Calculated properties

| formula | space group | case | method | remark | result | expt. |
|---|---|---|---|---|---|---|
| SiH3F2NOS | P-1 | at 0.5 GPa | r2SCAN+D3(BJ) | - | V/N 12.6 A^3/atom | - |
| FeS<sub>6</sub>F<sub>2</sub> | No. 2 | collinear AFM, moments changing sign from one (100) plane to the next | rev-vdW-DF2 | - | highest spin moment of any atom 3.480 μB; energy difference E − E(FM start) -19.53 meV per Fe atom | - |
| HfScIr<sub>2</sub> | No. 221 | - | PBEsol | - | near-Fermi-level density of states (DOS, window half-width ≈ 0.4 eV) 0.701 states/eV per atom; highest phonon frequency at q = 0 for the cell used in the calculation 295.2 cm-1; configurational energy (Fm-3m ordering taken as zero) 4.704 meV atom⁻¹ | - |
| cadmium tin phosphide chalcopyrite | - | +3% biaxial (001) strain at constant perpendicular cell length | HSE06 | - | calculated minimum direct band gap 0.844 eV; total energy per atom referenced to zero strain 18.48 meV atom⁻¹; mean in-plane stress (negative in compression) 3.807 GPa | unstrained CdSnP2 (I-42d): band gap 1.14 eV |
| carbon oxysulfide | No. 160 | under 2 GPa pressure | HSE06+D3 | - | unit cell dimension a 5.821 angstrom; unit-cell parameter c 5.661 angstrom; density ρ 1.801 g/cm^3; ⟨d<sub>NN</sub>⟩ 1.289 angstrom; shortest O–X distance (X in the first shell) 1.161 angstrom; longest O–neighbour distance in the first coordination sphere 1.161 angstrom | COS (F0_2, R3m) at ambient pressure: a = 6.21, c = 5.87 Å (below 135 K) |
| IrRu3 | Pm-3m | - | rMS-RPBEl | - | near-Fermi-level density of states (DOS, window half-width ≈ 0.2 eV) 0.876 states/eV per atom; average Fermi velocity 6.446 10⁵ m/s | - |
| ordered Ge<sub>1.5</sub>Si<sub>0.5</sub>C<sub>3</sub> | No. 160 | - | revTPSS | - | near-Fermi-level density of states (DOS, window half-width ≈ 0.2 eV) 0.137 states/eV per atom | - |
| Rb<sub>2</sub>SiAsP | No. 46 | cell parameters taken from K<sub>2</sub>SiAsP | HSE12s | - | calculated minimum direct band gap 2.408 eV | - |
| beta-lead(IV) oxide | - | sheared by +1.5% between the [001] and [110] axes | SevenNet-0 (machine-learned potential) | - | total energy per atom referenced to zero strain 0.404 meV atom⁻¹; shear stress 0.586 GPa | - |
| Ag<sub>6</sub>AlSn<sub>3</sub> | No. 8 | - | PBEsol | doubtful | near-Fermi-level density of states (DOS, window half-width ≈ 0.2 eV) 0.300 states/eV per atom | - |
| SnTiSe4 | P-42c | - | r2SCAN | - | density ρ 4.433 g/cm^3; ⟨d<sub>NN</sub>⟩ 2.428 angstrom; unit cell dimension a 5.841 angstrom; unit-cell parameter c 10.59 angstrom; average distance from the Ti site to its 4 nearest neighbors 2.403 angstrom | - |
| LiIn2S3I | Cm | - | HSE06 | - | calculated minimum direct band gap 2.351 eV | - |
| Cu<sub>7</sub>Al | No. 225 | - | r2SCAN | - | V/N 11.8 A^3/atom | - |
| Ca<sub>2</sub>LuSbO<sub>6</sub> | No. 12 | - | PBEsol | - | calculated VBM–CBM gap 3.48 eV | - |
| CsIBr<sub>6</sub> | No. 2 | initialized in the P1 phase | PBEsol | - | E − E(P-1) 0.02 meV atom⁻¹ | - |
| SrCu<sub>6</sub>F<sub>8</sub> | No. 148 | - | PET-MAD-S 1.6 (machine-learned potential) | - | wavenumber of the lowest-lying optical phonon at the Brillouin zone centre (negative if imaginary) 67.90 cm-1 | - |